BiNiO(AsO4) [P-1] / r²SCAN+U / rms displacement at 298 K (As, a): 0.075 Å / rms displacement at 298 K (As, b): 0.072 Å / rms displacement at 298 K (As, c): 0.067 Å / rms displacement at 298 K (O, a): 0.092 Å / rms displacement at 298 K (O, b): 0.097 Å / rms displacement at 298 K (O, c): 0.091 Å
AgAsO2 [C2, #5] / r2SCAN / largest longitudinal e: 0.70 C/m² / largest longitudinal d: 12.4 pC/N / largest shear d: 14.6 pC/N / size of hydrostatic d: 6.5 pC/N / largest longitudinal g: 118 mV m/N / largest thickness coupling k2: 6.5 %
EuGa2Si2O8 [P-3, #147] / r2SCAN / mean phonon frequency (Eu): 86 cm-1 / mean phonon frequency (Ga): 257 cm-1 / mean phonon frequency (Si): 596 cm-1 / mean phonon frequency (O): 491 cm-1
BaYAgSe2S [Cmcm, #63], holes / HSE06+SOC / Seebeck coefficient at 900 K (doping 1e+18 per cm³): 645 μV/K / Seebeck coefficient at 900 K (doping 1e+19 per cm³): 448 μV/K / Seebeck coefficient at 900 K (doping 1e+20 per cm³): 260 μV/K / Seebeck coefficient at 900 K (doping 1e+21 per cm³): 115 μV/K
ordered LiTa0.5Nb0.5O3 [R3, #146], at a temperature of 600 K / r2SCAN / frequency below which heat is carried (50%): 77 cm-1 / frequency below which heat is carried (90%): 283 cm-1
PtGeS4 [C2/m, #12], at a temperature of 300 K / r²SCAN+rVV10 / median speed (heat carriers along the worst direction): 1.5 km/s / median lifetime (heat carriers along the worst direction): 100 ps
Na2PdP2O7 [C2/c, #15], at a temperature of 600 K / r2SCAN / lattice thermal conductivity: 1.2 W/(m K) / isotopically pure lattice thermal conductivity: 1.2 W/(m K) / lattice thermal conductivity in 100 nm grains: 1.2 W/(m K) / lattice thermal diffusivity: 0.44 mm²/s / isochoric heat capacity: 2.80 MJ/(m³ K) / heat capacity weighted anharmonic linewidth percent of frequency: 6.8
HfZrO4 [P-4m2] / r2SCAN (remark: signs depend on the cell's orientation) / Pockels coefficient (r51): -0.81 pm/V / Pockels coefficient (r13): -0.63 pm/V
cesium cadmium arsenide CsCd4As3 [P4/mmm, #123] / r²SCAN+rVV10 / calculated least direct gap: 0.61 eV
CsCl-type RhGa, holes / r²SCAN+SOC (remark: The undoped crystal's own electrons and holes change the coefficient by 10 μV/K or more up to 10²¹ per cm³ at 300 K, up to 10²¹ at 600 K and up to 10²¹ at 900 K, and the second set's often at heavier doping and lower temperature too. Those values, of which some even have their sign reversed, hang on the overlap, and on giving electrons and holes the same relaxation time. HSE06 gives these bands no gap) / Seebeck coefficient at 900 K (doping 1e+18 per cm³): -14 μV/K / Seebeck coefficient at 900 K (doping 1e+19 per cm³): -14 μV/K / Seebeck coefficient at 900 K (doping 1e+20 per cm³): -14 μV/K / Seebeck coefficient at 900 K (doping 1e+21 per cm³): -13 μV/K
NaClO3 [P213] / r2SCAN (remark: signs depend on the cell's orientation) / piezoelectric strain coefficient (d14): -0.4 pC/N; vs measured: piezoelectric coefficient d14 = 2.03 pC/N (single crystal)
vanadium tungsten selenide VW3Se8 [P-6m2, #187], at a temperature of 300 K / r²SCAN+rVV10 / lattice thermal conductivity: 33 W/(m K) / isotopically pure lattice thermal conductivity: 36 W/(m K) / lattice thermal conductivity in 100 nm grains: 14 W/(m K) / lattice thermal diffusivity: 18 mm²/s / isochoric heat capacity: 1.85 MJ/(m³ K) / heat capacity weighted anharmonic linewidth percent of frequency: 0.37